First-principles data

1. BaSrCa2Sb2O (I4mm, No. 107), (001)-plane biaxial strain: -1.2%: HSE mean atomic volume 28.8 Å^3/atom
2. ZrCoZnIn (F-43m, No. 216): SevenNet-l3i5 (machine-learned potential) longitudinal wave speed cL in a polycrystal 4.265 km s⁻¹, aggregate shear-wave velocity VS 1.506 km s⁻¹, Debye temperature from elastic constants 200.3 K
3. barium metatantalate (P4/mmm, No. 123): HSEsol computed energy gap 3.49 eV [measured: BaTa2O6 (orthorhombic): band gap 4.1 eV]
4. NbPd (Pmma): MACE-MPA-0 (machine-learned potential) (remark: without LO-TO splitting) highest optical phonon frequency at Γ 177 1/cm
5. Si3Sn (Pm-3m): DFT-LDA mean atomic volume 17.7 Å^3/atom
6. CaTiZnGa (F-43m, No. 216): TPSS computed energy gap 0.00 eV
7. Ga2AlSb3 (I-4m2, No. 119), uniaxial strain ∥ [100]: +2.4%: GGA-PBEsol strain energy 3.851 meV atom⁻¹, stress along the uniaxial loading direction (positive for tension) 1.799 GPa
8. MgTi2C (P6_3/mmc, No. 194): AM05+SOC DOS within ~0.2 eV of EF 0.780 states/eV per atom
9. CoRu3Pd4Si4 (I-42m, No. 121): r²SCAN+rVV10 (remark: doubtful: the cell and its end members may not have kept one structure) ΔH_mix relative to CoPdSi (P4/nmm) and RuPdSi (P4/nmm) -3.405 meV atom⁻¹
10. Bi2OSe2 (C2/m): rVV10 E_form -0.66 eV per atom
11. BaAlGaTe4 (P-42m, No. 111): r²SCAN+rVV10 (remark: doubtful: it includes the strain energy of another functional's geometry) ΔH_mix relative to BaAl2Te4 (P4/nbm) and BaGa2Te4 (P4/nbm) 1.412 meV atom⁻¹
12. zinc metasilicate (R3c, No. 161): r²SCAN mh* (harmonic average over directions) 1.984 m_e
13. Co8AgPd (C2/m, No. 12): HSE (remark: doubtful: the cell isn't fully relaxed) computed energy gap 0.00 eV
14. bismuth selenochloride (P3m1, No. 156): PBEsol+D3 (remark: doubtful: it relaxed to a cell whose proportions differ from the given one's by over 8%; without LO-TO splitting) highest optical phonon frequency at Γ 196 1/cm
15. RbGeH2 (C2): BEEF-vdW mh* (harmonic average over directions) 1.741 m_e
16. BeAg2SnTeSe3 (P1, No. 1): HSE highest zone-center phonon frequency of the computed cell 465.3 1/cm, ΔH_mix relative to BeAg2SnSe4 (I-4) and BeAg2SnTe4 (I-4) 8.005 meV atom⁻¹
17. ordered Ba2NCl0.5I0.5 (R-3m, No. 166): r²SCAN+D4 computed energy gap 1.30 eV
18. Ca2Rh3Zn (R-3m, No. 166): GGA-PBEsol (remark: without LO-TO splitting) highest optical phonon frequency at Γ 266 1/cm
19. Sn3Si4 (R-3m): GGA-PBEsol bulk modulus 64 GPa
20. α-PbO2-type GeO2 (Pbcn): HSE computed Eg (direct) 4.023 eV [measured: GeO2 (rutile, P42/mnm): band gap 4.68 eV]
21. Zn5S2SeTe2 (R3m), +0.5% uniaxial strain along [1-100]: r²SCAN strain energy 0.146 meV atom⁻¹, stress along the uniaxial loading direction (positive for tension) 0.392 GPa
22. ordered YHf0.5Ti1.5Ir2 (C222, No. 21): GGA-PBEsol lowest q = 0 optical phonon frequency ν_opt (minus sign if imaginary) 67.21 1/cm
23. MoNi2Al (P6_3/mmc, No. 194): GGA-PBEsol lowest q = 0 optical phonon frequency ν_opt (minus sign if imaginary) 112.9 1/cm
24. ZnAsSe2S (P-1, No. 2): rVV10 electron effective mass 0.13 m_e
25. Mg2Pt6C (Fm-3m), on the lattice of Mg2Rh6C: r²SCAN average nearest-neighbor distance 2.183 Å, d_avg (Pt site to first-shell neighbours) 2.012 Å
26. TiCuAl4 (P4/mmm, No. 123): DFT-LDA mean atomic volume 17.2 Å^3/atom
27. Ta2WVC4 (Pmm2, No. 25): DFT-LDA E_form -0.20 eV per atom
28. Al3SnCu2 (Fmm2): optB86b-vdW DOS within ~0.4 eV of EF 0.279 states/eV per atom, ΔH_mix relative to Al2Cu (I4/mcm) and Sn2Cu (I4/mcm) 47.32 meV atom⁻¹
29. MgScSe2 (P4/mmm, No. 123): r²SCAN E_form -1.58 eV per atom
30. BaZnGa (C2/m, No. 12): PET-OMat-S (machine-learned potential) lowest q = 0 optical phonon frequency ν_opt (minus sign if imaginary) 62.77 1/cm
31. Pb2NiN2 (Fmmm, No. 69): HSE E_form 0.66 eV per atom
32. HfWTiN3 (P-3m1, No. 164), cell parameters taken from HfZrTiN3: MS-PBEl DOS within ~0.4 eV of EF 0.486 states/eV per atom